Simulation summary

Formula; Symmetry; Case; Functional; Remark; Result
initially unpassivated RuAl(110) with bromine adsorbed to an areal density of 8.0 atoms/nm²; -; reaction Br(g) → Br(surface), lateral cell area of 1.00 nm²; r2SCAN+rVV10; "this method missed its lab check; r2SCAN+rVV10's magnetism here may be an artefact"; cumulative average reaction energy up to this coverage, starting from zero -3.42 eV
the third transition state in the aqueous cleavage of the Si-O bond of Si(CH2Cl)(OH)2-OSiH3 (a cluster model of a low-k film or a silane's monolayer) by HF with H3O⁺; -; "3 further explicit waters, etchant at 1 mol/L, its parts already together, associative path; at this point: H transfer"; B3LYP-D4/C-PCM; -; "Si(central)–O(leaving) bond length 1.913 angstrom; imaginary frequency magnitude 454 cm⁻¹"
Pt(CH3)2(CO)2* → Pt(CH3)2(CO)* + CO* on Si-terminated PtSi(011) (b < a < c); -; -; rev-vdW-DF2; it probably has a faster way to split; "r(Pt···C) of the scissile bond in the transition structure 2.47 angstrom; rigid-slab imaginary frequency at the first-order saddle point, given as a positive number 75 cm⁻¹; net adsorbate charge at the transition state from Bader analysis -0.99 e; zero-point energy correction to the forward activation energy -0.05 eV"
reaction LaFCl2(g) + e⁻ → LaFCl⁻(g) + Cl(g); -; -; r2SCAN-D4//ωB97X-D3(BJ); not checked against measurements; thermodynamic energy threshold E_thr at 0 K 4.44 eV
a-InGaZnO (In:Ga:Zn = 5:1:3); -; "O atom (bonded to 1 Ga and 2 Zn; 3.32 Å from the defect) at interstitial H (charge -1; as a hydroxyl; nearest metals Zn at 2.3 Å, Zn at 2.6 Å, Zn at 2.6 Å, In at 2.7 Å and Ga at 3.0 Å)"; r²SCAN; "such values missed their lab check; a learned potential made the glass; it may ionize in a larger cell; metals trap two of the electrons, and in HSE06 such forms are almost never as stable as charge +1"; "C_Q(¹⁷O) -4.39 MHz; EFG asymmetry parameter η 0.69"
the gas-phase dissociative electron attachment e⁻ + PCl2(OSiMe3) → PCl2⁻ + OSiMe3; -; -; B2GP-PLYP-D3(BJ)//ωB97X-D3(BJ); not checked against measurements; thermodynamic energy threshold E_thr at 0 K 2.93 eV
tBuCOOH adsorbed on bare TiN(100); -; 0.86 intact molecules per nm²; r2SCAN+rVV10; at best metastable, as a reacted form is lower in r2SCAN+rVV10; "d_min(O_ads-Ti_surf) 1.98 angstrom; d_min(C_ads-N_surf) 1.48 angstrom; largest change in C-O bond length on adsorption 0.199 angstrom; largest change in C-C bond length on adsorption 0.033 angstrom; largest change in C-H bond length on adsorption 0.010 angstrom"
interstitial F in amorphous InGaZnO4 of low density (5.24 g/cm³); -; charge -1, as a fluoride ion, with F bonded to Zn at 1.96 Å, In at 2.17 Å; r²SCAN; a learned potential made the glass; "highest harmonic frequency from a partial Hessian of the defect atoms only 376 cm⁻¹; Bader partial charge on that fluorine -0.79 e"
hydroxylated monoclinic HfO2(-111), with 2.3 terminal OH and 2.3 bridging OH per nm²; -; O atom (bonded to C, and to Hf of the surface) of intact adsorbed EtCOOH, coverage 0.76 per nm²; r2SCAN ΔSCF on r2SCAN+rVV10 geometries; "its lab check passed, but had no case like this; at best metastable, as a reacted form is lower"; "O 1s binding energy (referenced to the vacuum level of the adsorbate-free surface, calibrated to one measured line) 537.46 eV; O 1s BE shift from the substrate signal 2.25 eV; initial-state O 1s chemical shift referenced to the substrate signal 1.03 eV; final-state component of the O 1s CLS (referenced to the substrate line) 1.22 eV"
W(CO)6 on the pristine trigonal α-quartz SiO2 (0001) surface closed by siloxane bridges; -; 0.70 intact molecules per nm²; rev-vdW-DF2//r2SCAN+rVV10; not checked against measurements; E_slab+ads − E_slab − E_ads,free -0.30 eV
HfZrO4 (hafnium zirconium oxide); Pc; defect pair of hydrogen at an interstitial site and fluorine incorporated on the oxygen sublattice, polar orthorhombic phase, Hf and Zr in alternate (001) planes, charge 0, at a 3-fold site of O, C1 symmetry, atom: the defect's F, with 1 H, 2 Hf, 2 Zr and 5 O as neighbours; r²SCAN; -; "highest local vibrational mode (LVM) frequency with only this atom allowed to move 465 cm⁻¹; Einstein wavenumber along the intermediate principal axis (all other atoms fixed) 315 cm⁻¹; Einstein-oscillator wavenumber ν̃_E for one atom vibrating along its axis of smallest force constant in an otherwise rigid lattice 287 cm⁻¹"
gas-phase reaction [V(SMe)4]2 → 2 V(SMe)4; -; -; a collision-limit estimate on ωB97M-V//PBE0-D3(BJ); "not checked against measurements; a ground state's spin is unsure"; "upper-bound log10 k(p→∞) at 200 °C, with k in s⁻¹ 8.5; upper-bound log10 k(p→∞) at 300 °C, with k in s⁻¹ 10.4; upper-bound log10 k(p→∞) at 400 °C, with k in s⁻¹ 11.7"
Li and Al co-doped wurtzite ZnO (8.33% and 8.33% of cation sites, respectively); -; zero pressure, one Zn40Li4Al4O48 SQS; PBEsol; not checked against measurements; "cell length a 3.210 angstrom; cell parameter c 5.164 angstrom"
gas-phase reaction HCl + Si(OH)3(Si(OH)3) → SiH(OH)3 + SiCl(OH)3; -; "second reactant: a molecular model of an oxygen vacancy, which is an Si-Si bond; surface modeled: silica"; ωB97M-V//ωB97X-D3(BJ); not checked against measurements; enthalpy barrier at 298 K with respect to the free reactants on the singlet potential energy surface 81.2 kJ mol⁻¹
splitting of surface-bound N2H4 into 2 surface-bound NH2 fragments on the (0001) face of ruthenium already carrying 9.8 NH per square nanometer; -; simulation cell of 1.02 nm² in the surface plane; RPBE//rev-vdW-DF2; "not checked against measurements; the layer rearranges into a higher form than its reference, and a lower one may exist"; energy of reaction with all species adsorbed separately -0.71 eV
Al(N(CH3)2)3Cl* on Al-terminated Al3Ta(110); -; -; rev-vdW-DF2; this method missed its lab check; energy of formation from Al(s), CH4(g), NH3(g), HCl(g) and H2(g) 0.68 eV
clean a-Al2O3; -; reaction Al* + 3 HCl(g) + NH3(g) → Al vacancy holding 3 H + AlCl3(NH3)(g) at a top Al atom (originally bonded to 3 O), lateral cell area of 1.11 nm²; HSE06-D3(BJ)//r2SCAN+rVV10; "not checked against measurements; one patch of a glass that a learned potential made"; overall reaction energy per removed atom -3.71 eV
Si-C bond breaking in the Si(OH)2F-CH2SiH3 model cluster for SiC or SiCO (etch species: OH⁻, solvent: water); -; 3 additional explicit H₂O, etchant at 1 mol L⁻¹, associative reaction path; LC-ωPBE-D3(BJ)/SMD//B3LYP-D4; "this method missed its lab check; the change with temperature is unreliable"; common logarithm of the transition-state theory (TST) rate per bond per second in 1 molar etchant at 80 °C -6.1
bare W(110); -; "surface W atom (bonded to 10 W, and to N, C and Si of the adsorbate; 0.1 Å above the adsorbate-free surface's top heavy atom) beside reacted SiH(NMe2)3 (split into C6H18N3Si (on W) and H (on W)), coverage 0.88 per nm²"; r2SCAN+rVV10; other products may be lower; "length of the shortest tungsten–tungsten bond 2.74 angstrom; largest bonded W–W distance 3.18 angstrom; W(surface)-N(adsorbate) bond distance 2.20 angstrom; W(surface)-C(adsorbate) bond distance 2.37 angstrom; W(surface)-Si(adsorbate) bond distance 2.69 angstrom"
AlMe3 adsorbed on Si(100)-(2×1), with one Br on each dimer atom; -; coverage 0.85 per nm², reacted: split into AlC2H6Br (with Br from the surface, unbound) and CH3 (on Si), 1 Al-C bond opened; RPBE-D3//r2SCAN+rVV10; "not checked against measurements; counts from the monomer, though the vapour can be largely dimers; other products may be lower"; E_ads for reactive adsorption from the gas phase (negative if exothermic) -1.35 eV
Si(CH3)2(OH) adsorbed on Mo(110); -; -; rev-vdW-DF2; -; "d_min(Si–Mo), adsorbate Si to surface Mo 2.58 angstrom; d_min(C–Mo), adsorbate C to surface Mo 2.69 angstrom; d_min(O–Mo), adsorbate O to surface Mo 2.24 angstrom; longest carbon-silicon bond length in the adsorbate 1.91 angstrom; intra-adsorbate Si–O bond length 1.77 angstrom"
bare β-Si3N4 (0001) surface; -; "C atom (in C2H5; bonded to 2 H and C, and to Si of the surface) of reacted ZnEt2 (split into C2H5Zn (on N and Si) and C2H5 (on Si)), coverage 0.67 × 10¹⁴ cm⁻²"; HSE06 ΔSCF on r2SCAN+rVV10 geometries; "not checked against measurements; the surface is metastable, as it has a lower form; other products may be lower"; core-level C 1s binding-energy shift (relative to C bonded to 2 H, C and Zn in gaseous ZnEt2) -0.45 eV
bulk Ge (Fd-3m) containing Bi_Ge defects at a site fraction of 0.781% (3.4×10²⁰ cm⁻³); -; periodically doped with neutral impurities, r2SCAN cell parameters from before doping, excluding SOC, CB edge read at the L point; r²SCAN; "the same calculation in HSE06 missed its lab check; the band edge that is followed isn't the host's outermost in this method"; calculated Δ(EC − EV) of the pristine host with the same density n of jellium-compensated electrons -0.003 eV
Ca and Ti co-doped wurtzite GaN (12.5% and 12.5% of cation sites, respectively); -; fully relaxed, single Ga36Ca6Ti6N48 SQS, single domain; PBEsol; not checked against measurements; "C11 265 GPa; C12 127 GPa; C13 104 GPa; C33 258 GPa; C44 70 GPa"